Computed values

formula & case & theory & interatomic distance in the F–Al bond to the surface before momentum transfer [Å] & q_Bader of the kicked F (before the kick) [e] & average Bader charge on the bonded Al neighbours prior to recoil [e] \\
\hline
initially bare Al(100), then modified (added F: 3.1 per nm²) & recoil ejection of F from the surface, kick along the outward normal to the F atom, which has 1 F-Al bond to the surface and is outermost, 1.27 nm² cell at 0 K & r2SCAN & 1.63 & -0.83 & 2.52 \\